Simulation summary

compound	space group	theory	remark	magnetization M [μB/atom]
LiNdO$_{2}$	P2$_{1}$/c, #14	r2SCAN	4f moments left out	0.00
YCo$_{4}$Cu	Cmmm, #65	r2SCAN	-	1.00
BaTaO$_{2}$F$_{3}$	P4/nmm, #129	r2SCAN	-	0.00
KPb2	P63/mmc	r2SCAN	-	0.00
HPC-Bi$_{2}$O$_{3}$	-	r2SCAN	-	0.00
ZrWB2	Amm2	PBE	-	0.00
Cs2SrF4	Pbam	r2SCAN	-	0.00
CdGeP$_{2}$ chalcopyrite	-	r²SCAN+D4	-	0.00
La5Au2Sn	I4/mcm	PBE	-	0.08
usovite-type Ba$_{2}$CaCuFe$_{2}$F$_{14}$	-	r²SCAN+U	the magnetic order is undecided	0.00
NbReTe	F$\bar{4}$3m, #216	r2SCAN	-	0.00
ReMn$_{7}$N$_{2}$	P4/mmm, #123	r2SCAN	-	0.83